Calculations on Fe$_6$Co$_6$NiPt [Amm2] with DFT (r2SCAN) yield a crystallographic density D$_x$ of 9.588 g/cc, a mean distance to the closest neighbouring atom of 2.495 Å, a unit-cell edge length a of 3.573 Å, a lattice parameter b of 3.578 Å, a lattice parameter c of 25.54 Å and an average distance from Ni to its 12 nearest neighbors of 2.583 Å.

Calculations on Zn$_3$CdSe$_8$ [R$\bar{3}$] with DFT (PBEsol) yield a crystallographic density D$_x$ of 6.149 g/cc, a mean distance to the closest neighbouring atom of 2.470 Å, a unit-cell edge length a of 8.938 Å, a lattice parameter c of 11.01 Å, an average distance from Cd to its 6 nearest neighbors of 2.777 Å and an average distance from Zn to its 6 nearest neighbors of 2.627 Å.

Calculations on SrInGaS4 [I222] with hybrid DFT (HSE06) yield a crystallographic density D$_x$ of 3.767 g/cc, a mean distance to the closest neighbouring atom of 2.439 Å, an average distance from In to its 4 nearest neighbors of 2.467 Å and an average distance from Ga to its 4 nearest neighbors of 2.296 Å.

Calculations on U2ReAl3 [P63/mmc] with DFT (PBEsol) yield a crystallographic density D$_x$ of 11.62 g/cc, a mean distance to the closest neighbouring atom of 2.755 Å, a unit-cell edge length a of 5.196 Å, a lattice parameter c of 9.083 Å and an average distance from Re to its 6 nearest neighbors of 2.718 Å.

With DFT (r2SCAN), we obtain for Ag$_{12}$InAu$_3$ [Im$\bar{3}$m] a crystallographic density D$_x$ of 11.80 g/cc, a mean distance to the closest neighbouring atom of 2.906 Å, a unit-cell edge length a of 8.257 Å, an average distance from In to its 12 nearest neighbors of 2.934 Å and an average distance from Au to its 12 nearest neighbors of 2.914 Å.

Calculations on InScAl$_2$O$_6$ [Cm] with DFT (r2SCAN) yield a crystallographic density D$_x$ of 5.150 g/cc, a mean distance to the closest neighbouring atom of 1.922 Å, a unit-cell edge length a of 12.38 Å, a lattice parameter b of 3.019 Å, a lattice parameter c of 6.037 Å and an interaxial angle β in the conventional cell of 117.7 deg.

Calculations on Nb$_9$Te$_4$Se$_2$ [C2/m] with r²SCAN+D3(BJ) yield a crystallographic density D$_x$ of 7.795 g/cc, a mean distance to the closest neighbouring atom of 2.747 Å, a unit-cell edge length a of 14.68 Å, a lattice parameter b of 4.887 Å, a lattice parameter c of 11.53 Å and an interaxial angle β in the conventional cell of 129.2 deg.

With DFT (r2SCAN), we obtain for WCo$_8$ [I4/mmm] a crystallographic density D$_x$ of 10.70 g/cc, a mean distance to the closest neighbouring atom of 2.460 Å, a unit-cell edge length a of 7.550 Å, a lattice parameter c of 3.567 Å and an average distance from Co to its 12 nearest neighbors of 2.515 Å.

With DFT (r2SCAN), we obtain for SnTiS$_2$Te$_2$ [Imm2] a crystallographic density D$_x$ of 4.766 g/cc, a mean distance to the closest neighbouring atom of 2.572 Å, a unit-cell edge length a of 7.282 Å, a lattice parameter b of 7.976 Å, a lattice parameter c of 11.66 Å and an average distance from Ti to its 6 nearest neighbors of 2.628 Å.

Calculations on KLaZrSnO$_6$ [I$\bar{4}$] with DFT (r2SCAN) yield a crystallographic density D$_x$ of 5.912 g/cc, a mean distance to the closest neighbouring atom of 2.176 Å, a unit-cell edge length a of 5.723 Å, a lattice parameter c of 8.301 Å, an average distance from Sn to its 6 nearest neighbors of 2.067 Å and an average distance from Zr to its 6 nearest neighbors of 2.091 Å.

With DFT (r2SCAN), we obtain for Ti$_{12}$AlCd$_3$P$_2$ [P$\bar{6}$] a crystallographic density D$_x$ of 5.409 g/cc, a mean distance to the closest neighbouring atom of 2.630 Å, a unit-cell edge length a of 7.330 Å, a lattice parameter c of 6.601 Å, an average distance from Cd to its 11 nearest neighbors of 2.927 Å and an average distance from Al to its 11 nearest neighbors of 2.871 Å.

Calculations on Zr2Ta4Mo2Si3Ge [C2] with DFT (r2SCAN) yield a crystallographic density D$_x$ of 10.48 g/cc, a mean distance to the closest neighbouring atom of 2.610 Å, a unit-cell edge length a of 8.828 Å, a lattice parameter b of 8.765 Å, a lattice parameter c of 5.138 Å and an interaxial angle β in the conventional cell of 90.01 deg.

Calculations on Cd$_2$Hg$_4$SeS$_5$ [P1] with DFT (r2SCAN) yield a crystallographic density D$_x$ of 6.619 g/cc, a mean distance to the closest neighbouring atom of 2.563 Å, a unit-cell edge length a of 7.298 Å, a lattice parameter b of 7.298 Å, a lattice parameter c of 7.307 Å and an average distance from Se to its 4 nearest neighbors of 2.655 Å.

Calculations on Mn$_5$FePt$_2$Ni$_8$ [P$\bar{1}$] with DFT (PBEsol) yield a crystallographic density D$_x$ of 10.56 g/cc, a mean distance to the closest neighbouring atom of 2.479 Å, a unit-cell edge length a of 4.375 Å, a lattice parameter b of 6.742 Å, a lattice parameter c of 6.758 Å and an average distance from Fe to its 12 nearest neighbors of 2.520 Å.

Calculations on LaCrCl$_5$F [I4mm] with hybrid DFT (HSE06) yield a crystallographic density D$_x$ of 2.654 g/cc, a mean distance to the closest neighbouring atom of 2.234 Å, a unit-cell edge length a of 7.210 Å, a lattice parameter c of 9.319 Å, an average F nearest-neighbor distance of 1.949 Å and an average Cl nearest-neighbor distance of 2.339 Å.

With DFT (r2SCAN), we obtain for Ta4GaTe3SeS4 [R3m] a crystallographic density D$_x$ of 7.396 g/cc, a mean distance to the closest neighbouring atom of 2.446 Å, a unit-cell edge length a of 7.624 Å, a lattice parameter c of 18.51 Å, an average Te nearest-neighbor distance of 2.563 Å and an average Se nearest-neighbor distance of 2.403 Å.

With DFT (r2SCAN), we obtain for Sr$_3$Fe$_2$PbO$_9$ [P$\bar{3}$m1] a crystallographic density D$_x$ of 6.420 g/cc, a mean distance to the closest neighbouring atom of 2.089 Å, a unit-cell edge length a of 5.594 Å, a lattice parameter c of 6.926 Å and an average distance from Sr to its 12 nearest neighbors of 2.809 Å.

Calculations on LuScTaNbO$_8$ [P2] with DFT (r2SCAN) yield a crystallographic density D$_x$ of 7.116 g/cc, a mean distance to the closest neighbouring atom of 1.958 Å, a unit-cell edge length a of 4.925 Å, a lattice parameter b of 5.708 Å, a lattice parameter c of 5.165 Å and an interaxial angle β in the conventional cell of 92.36 deg.

Calculations on Cs$_2$PbSnGeTe$_4$ [Cm] with hybrid DFT (HSE06) yield a crystallographic density D$_x$ of 5.514 g/cc, a mean distance to the closest neighbouring atom of 3.080 Å, a unit-cell edge length a of 18.72 Å, a lattice parameter b of 4.393 Å, a lattice parameter c of 9.640 Å and an interaxial angle β in the conventional cell of 116.8 deg.

With hybrid DFT (HSE06), we obtain for Mg$_3$ZnAg$_2$F$_{10}$ [Cm] a crystallographic density D$_x$ of 4.390 g/cc, a mean distance to the closest neighbouring atom of 2.047 Å, a unit-cell edge length a of 10.39 Å, a lattice parameter b of 3.908 Å, a lattice parameter c of 10.13 Å and an interaxial angle β in the conventional cell of 90.32 deg.

With DFT (r2SCAN), we obtain for RbYTlInI$_6$ [R3] a crystallographic density D$_x$ of 4.296 g/cc, a mean distance to the closest neighbouring atom of 3.187 Å, a unit-cell edge length a of 8.638 Å, an average distance from In to its 6 nearest neighbors of 3.483 Å and an average distance from Tl to its 6 nearest neighbors of 3.532 Å.

Calculations on Pd$_3$B$_2$ [R$\bar{3}$c] with DFT (r2SCAN) yield a crystallographic density D$_x$ of 9.506 g/cc, a mean distance to the closest neighbouring atom of 2.128 Å, a unit-cell edge length a of 5.668 Å, a lattice parameter c of 12.84 Å and an average distance from Pd to its 4 nearest neighbors of 2.180 Å.

Calculations on Co8SiGe3 [Pm] with DFT (PBEsol) yield a crystallographic density D$_x$ of 9.129 g/cc, a mean distance to the closest neighbouring atom of 2.324 Å, a unit-cell edge length a of 4.919 Å, a lattice parameter b of 3.740 Å, a lattice parameter c of 7.095 Å and an interaxial angle β in the conventional cell of 90.11 deg.

Calculations on BeCd$_3$HgS$_5$ [P1] with hybrid DFT (HSE06) yield a crystallographic density D$_x$ of 5.150 g/cc, a mean distance to the closest neighbouring atom of 2.334 Å, a unit-cell edge length a of 5.699 Å, a lattice parameter b of 6.937 Å, a lattice parameter c of 6.936 Å and an average distance from Cd to its 4 nearest neighbors of 2.546 Å.

With DFT (r2SCAN), we obtain for La$_4$AsPTe$_2$ [Pmm2] a crystallographic density D$_x$ of 6.038 g/cc, a mean distance to the closest neighbouring atom of 3.037 Å, a unit-cell edge length a of 4.396 Å, a lattice parameter b of 6.320 Å, a lattice parameter c of 9.075 Å and an average distance from As to its 6 nearest neighbors of 3.068 Å.

With hybrid DFT (HSE06), we obtain for Ga$_2$Al$_2$B$_2$AsP$_5$ [C2] a crystallographic density D$_x$ of 3.511 g/cc, a mean distance to the closest neighbouring atom of 2.209 Å, a unit-cell edge length a of 5.122 Å, a lattice parameter b of 16.04 Å, a lattice parameter c of 5.122 Å and an interaxial angle β in the conventional cell of 90.26 deg.

With HSE06+D3, we obtain for BiSbSeTe$_2$ [P2/m] a crystallographic density D$_x$ of 7.002 g/cc, a mean distance to the closest neighbouring atom of 2.985 Å, a unit-cell edge length a of 7.344 Å, a lattice parameter b of 4.231 Å, a lattice parameter c of 10.45 Å and an interaxial angle β in the conventional cell of 103.6 deg.

Calculations on Mo$_2$AsP$_2$ [Cm] with DFT (r2SCAN) yield a crystallographic density D$_x$ of 6.693 g/cc, a mean distance to the closest neighbouring atom of 2.360 Å, a unit-cell edge length a of 17.72 Å, a lattice parameter b of 3.354 Å, a lattice parameter c of 5.813 Å and an interaxial angle β in the conventional cell of 109.1 deg.

With DFT (r2SCAN), we obtain for ZrNbIr$_{10}$ [C2/m] a crystallographic density D$_x$ of 19.59 g/cc, a mean distance to the closest neighbouring atom of 2.717 Å, a unit-cell edge length a of 7.804 Å, a lattice parameter b of 7.798 Å, a lattice parameter c of 6.185 Å and an interaxial angle β in the conventional cell of 108.4 deg.

With r²SCAN+D3(BJ), we obtain for Hg$_3$InGa$_2$Te$_3$I$_3$ [P31m] a crystallographic density D$_x$ of 6.493 g/cc, a mean distance to the closest neighbouring atom of 2.684 Å, a unit-cell edge length a of 7.276 Å, a lattice parameter c of 9.035 Å, an average distance from Ga to its 4 nearest neighbors of 2.629 Å and an average distance from In to its 4 nearest neighbors of 2.798 Å.

Calculations on SnGeSi$_5$C$_3$ [Cm] with DFT (r2SCAN) yield a crystallographic density D$_x$ of 4.027 g/cc, a mean distance to the closest neighbouring atom of 1.944 Å, a unit-cell edge length a of 18.25 Å, a lattice parameter b of 3.454 Å, a lattice parameter c of 4.989 Å and an interaxial angle β in the conventional cell of 105.3 deg.

Calculations on SnGeB4O6F4 [Cm] with r²SCAN+rVV10 yield a crystallographic density D$_x$ of 4.264 g/cc, a mean distance to the closest neighbouring atom of 1.532 Å, a unit-cell edge length a of 10.23 Å, a lattice parameter b of 7.715 Å, a lattice parameter c of 4.456 Å and an interaxial angle β in the conventional cell of 115.8 deg.